First-principles data

AuSn4Sb2 in C2/m was studied in r2SCAN+rVV10, where its formation energy equals 0.04 eV/atom. Rh4IrPt4 in I4/mmm was studied in r2SCAN, where its formation energy equals 0.00 eV/atom. Within r2SCAN+rVV10, SrPaBr6 in C2/c is found to have a formation energy of -1.94 eV/atom. Within r2SCAN, Sc2CAs in P63/mmc is found to have a formation energy of -0.98 eV/atom.